vitreous Y₂Si₂O₇, one He atom, at one cell's bottleneck, in a ring of 3 Y and 3 O atoms, centred 1.88 Å from the nearest atom of the undisturbed glass, closest contact He to O 2.09 Å, at the transition state by r²SCAN+rVV10 (remark: a learned potential made the glass; bonds of the glass change) → harmonic vibrational frequency of the guest's highest mode with the glass atoms frozen 670 cm⁻¹, 2nd highest harmonic vibrational wavenumber of the guest in the rigid glass 590 cm⁻¹
amorphous indium gallium zinc oxide with an atomic ratio of In:Ga:Zn = 3:2:1, In atom (bonded to 6 O; 2.77 Å from the defect) at interstitial H (charge +1; as a hydroxyl; nearest metals Ga at 2.5 Å, In at 2.6 Å, In at 2.7 Å, In at 2.8 Å and In at 2.8 Å) by r²SCAN (remark: not checked against measurements; a learned potential made the glass; without the cell's charged background, about 0.2 eV higher per unit of positive charge; with the core hole its sign may differ) → In 1s binding energy shift in the initial-state approximation, relative to the In mean in the pristine film -0.50 eV, change in the atom's initial-state In 1s binding energy on introducing the defect 0.12 eV
tetragonal SiO₂ (silica) (space group No. 92), brittle cleavage parallel to the (101) crystallographic plane, α-cristobalite structure, cut between atomic planes 0.43 Å apart, with O outermost on both sides by PBEsol on rescaled r²SCAN geometries (remark: not checked against measurements; may depend on the slab's thickness; the slab may have begun to change phase, so it may depend on the thickness; the clean faces are a reconstruction, which may need heat to form) → ideal work of separation to form two surfaces relaxed with (1×1) periodicity 1.558 J/m^2
trigonal Ni₂Al₃ (space group No. 164), freestanding (112̄0) thin film (t = 0.4 nm), 2 atomic layers thick, [0001] transport direction, T = 300 K by RPBE on rescaled r²SCAN geometries (remark: not checked against measurements) → ballistic conductance divided by width (G_b/W) 5.52 G₀/nm, ballistic conductance per unit area 1.05 ×10¹⁵ S/m², specific ballistic conductance (G/A) divided by its bulk value 2.34, (σ/τ)/(σ/τ)_bulk at equal constant τ 1.64